Simulation summary

Within HSE06 on r2SCAN geometries, the 4H polytype of SiC (P6₃mc) in which gallium occupies 1.56% of the carbon sites (7.6×10²⁰ dopants per cm³) (ordered array of neutral impurities on hexagonal (h) sites, 4 nearest-neighbor Si, pure host's r2SCAN lattice, local symmetry 3m, spin-orbit coupling neglected) (remark: not checked against measurements; another form is close in energy, and other methods may prefer it) is found to have a theoretical mean energy of the second-lowest minority-spin Ga p level in the gap (above the valence band edge) of 1.68 eV, a theoretical bottom of the second-lowest minority-spin Ga p level in the gap (above the valence band edge) of 1.63 eV, a theoretical top of the second-lowest minority-spin Ga p level in the gap (above the valence band edge) of 1.75 eV, a filling of the second-lowest minority-spin Ga p level in the gap of 20 % and a share on Ga of the second-lowest minority-spin Ga p level in the gap of 30 %.